Within r2SCAN, a Zn atom (with a share of the trapped electrons; neighbours O at 1.92 and 1.95 Å; nearest metal Ga at 2.40 Å; 4.44 Å from the defect) at an O vacancy holding one H (charge -1; as H on metal; the missing O was bonded to 2 Ga and 2 Zn; nearest metals Zn at 2.0 Å, Ga at 2.0 Å, Zn at 2.0 Å, Ga at 2.4 Å and Zn at 3.3 Å) in InGaZnO₄ in the amorphous phase (remark: not checked against measurements; a learned potential made the glass; metals trap two of the electrons, and in HSE06 such forms are almost never as stable as charge +1; without the cell's charged background, about 0.2 eV higher per unit of positive charge; with the core hole its sign may differ) is found to have an initial-state Zn 1s binding-energy shift (relative to its element's mean in the defect-free film) of 1.07 eV and an initial-state Zn 1s binding-energy shift (relative to the same atom without the defect) of 0.27 eV.